Simulation summary

1. NaSrTa2O6 (R-3): DFT (r2SCAN) electrical resistivity of a square nanowire 8 nm wide at 300 K (r2SCAN) 47.9 μΩ·cm
2. Ti4B2C2O (P-3m1): DFT (r2SCAN) electrical resistivity of a square nanowire 8 nm wide at 300 K (r2SCAN) 26.8 μΩ·cm
3. Ag4Li (I4/m): DFT (r2SCAN) electrical resistivity of a square nanowire 8 nm wide at 300 K (r2SCAN) 17.3 μΩ·cm
4. Zr2B2N (R-3m): DFT (r2SCAN) electrical resistivity of a square nanowire 8 nm wide at 300 K (r2SCAN) 28.7 μΩ·cm
5. nickel monophosphide (NiP) (Pbca): DFT (r2SCAN) electrical resistivity of a square nanowire 8 nm wide at 300 K (r2SCAN) 61.9 μΩ·cm
6. KHg2 (Imma): DFT (r2SCAN) electrical resistivity of a square nanowire 8 nm wide at 300 K (r2SCAN) 65.5 μΩ·cm
7. Ti6Si2P (P-62m): DFT (r2SCAN) electrical resistivity of a square nanowire 8 nm wide at 300 K (r2SCAN) 22.7 μΩ·cm
8. SnGaIn6O12 (R-3): DFT (r2SCAN) electrical resistivity of a square nanowire 8 nm wide at 300 K (r2SCAN) 74.8 μΩ·cm
9. Al6Cu2Ni (I4/mmm): DFT (r2SCAN) electrical resistivity of a square nanowire 8 nm wide at 300 K (r2SCAN) 15.1 μΩ·cm
10. CdAuPd2 (P4/mmm): DFT (r2SCAN) electrical resistivity of a square nanowire 8 nm wide at 300 K (r2SCAN) 17.5 μΩ·cm
11. Zn17Y2 (R-3m): DFT (r2SCAN) electrical resistivity of a square nanowire 8 nm wide at 300 K (r2SCAN) 37.4 μΩ·cm
12. DyNiCuSi2 (I-4m2): DFT (r2SCAN) electrical resistivity of a square nanowire 8 nm wide at 300 K (r2SCAN) 16.3 μΩ·cm
13. BiSn2Ir3 (P-62m): DFT (r2SCAN) electrical resistivity of a square nanowire 8 nm wide at 300 K (r2SCAN) 8.6 μΩ·cm
14. AlHoB4 (Cmmm): DFT (r2SCAN) electrical resistivity of a square nanowire 8 nm wide at 300 K (r2SCAN) 17.4 μΩ·cm
15. IrGe (Pnma): DFT (r2SCAN) electrical resistivity of a square nanowire 8 nm wide at 300 K (r2SCAN) 27.5 μΩ·cm
16. ZrHfC2 (R-3m): DFT (r2SCAN) electrical resistivity of a square nanowire 8 nm wide at 300 K (r2SCAN) 53.5 μΩ·cm